Computed values

Compound  Case  Method  Remark  Result
gaseous SnMe3(OMe)⁻  doublet, anion of: methoxotrimethyltin  ωB97X-D3(BJ)  the ion is at best metastable  highest Hirshfeld-integrated spin density on a single methyl ligand 0.22; Hirshfeld spin on the OMe ligand 0.19
gaseous InMe3(CO)⁺  doublet, cation of: carbonyltrimethylindium  ωB97X-D3(BJ)  -  highest Hirshfeld-integrated spin density on a single methyl ligand 0.79; Hirshfeld spin population on the carbonyl ligand 0.00
gaseous InMe3(NMe3)⁺  doublet, cation of: trimethyl(trimethylamine)indium  ωB97X-D3(BJ)  -  highest Hirshfeld-integrated spin density on a single methyl ligand 0.80; Hirshfeld spin population on the trimethylamine ligand 0.01
gaseous ScMe2(OH)⁺  doublet, cation of: hydroxodimethylscandium  ωB97X-D3(BJ)  -  highest Hirshfeld-integrated spin density on a single methyl ligand 0.83; Hirshfeld fragment spin population ρ_spin of the hydroxo ligand 0.00
gaseous SiMe2(OMe)2⁺  doublet, cation of: dimethoxydimethylsilane  ωB97X-D3(BJ)  -  highest Hirshfeld-integrated spin density on a single methyl ligand 0.62; Hirshfeld spin population of each OMe group 0.1
gaseous GeMe3(OSiH3)⁺  doublet, cation of: trimethyl(siloxy)germane  ωB97X-D3(BJ)  -  highest Hirshfeld-integrated spin density on a single methyl ligand 0.67; Hirshfeld spin population on the siloxo ligand 0.10
gaseous SiMe2(OEt)2⁺  doublet, cation of: diethoxydimethylsilane  ωB97X-D3(BJ)  -  highest Hirshfeld-integrated spin density on a single methyl ligand 0.61; Hirshfeld spin population on each ethoxo ligand 0.08
gaseous GeMe3F⁺  doublet, cation of: fluorotrimethylgermane  ωB97X-D3(BJ)  -  highest Hirshfeld-integrated spin density on a single methyl ligand 0.68; unpaired spin population on fluorine from Hirshfeld analysis 0.04
gaseous GaMe2(O2CH)⁺  doublet, cation of: (formato)dimethylgallium  ωB97X-D3(BJ)  -  highest Hirshfeld-integrated spin density on a single methyl ligand 0.70; Hirshfeld spin population on the formato ligand 0.02
gaseous InMe3(SMe2)⁺  doublet, cation of: (dimethyl sulfide)trimethylindium  ωB97X-D3(BJ)  -  highest Hirshfeld-integrated spin density on a single methyl ligand 0.80; Hirshfeld spin population on the dimethyl sulfide ligand 0.01
gaseous SnMe3(SMe)⁻  doublet, anion of: (methanethiolato)trimethyltin  ωB97X-D3(BJ)  the ion is at best metastable  highest Hirshfeld-integrated spin density on a single methyl ligand 0.20; Hirshfeld spin population on the methanethiolato ligand 0.28
gaseous SnMe2(OMe)2⁻  doublet, anion of: dimethoxodimethyltin  ωB97X-D3(BJ)  -  highest Hirshfeld-integrated spin density on a single methyl ligand 0.06; Hirshfeld spin population of each OMe group 0.16
gaseous GaMe3(NCMe)⁺  doublet, cation of: (acetonitrile)trimethylgallium  ωB97X-D3(BJ)  -  highest Hirshfeld-integrated spin density on a single methyl ligand 0.76; Hirshfeld spin population on the acetonitrile ligand 0.01
gaseous AlMe2(OiPr)⁺  doublet, cation of: isopropoxodimethylaluminium (DMAI)  ωB97X-D3(BJ)  -  highest Hirshfeld-integrated spin density on a single methyl ligand 0.68; Hirshfeld spin on the isopropoxo ligand 0.06
gaseous AlMe2(vinyl)⁺  doublet, cation of: dimethyl(vinyl)aluminium  ωB97X-D3(BJ)  -  highest Hirshfeld-integrated spin density on a single methyl ligand 0.06; Hirshfeld spin density on the vinyl ligand 0.85
gaseous GaMe2Ph⁺  doublet, cation of: dimethyl(phenyl)gallium  ωB97X-D3(BJ)  -  highest Hirshfeld-integrated spin density on a single methyl ligand 0.07; Hirshfeld spin population on the phenyl ligand 0.85
gaseous BMe2(OMe)⁺  doublet, cation of: methoxydimethylborane  ωB97X-D3(BJ)  -  highest Hirshfeld-integrated spin density on a single methyl ligand 0.46; Hirshfeld spin on the OMe ligand 0.17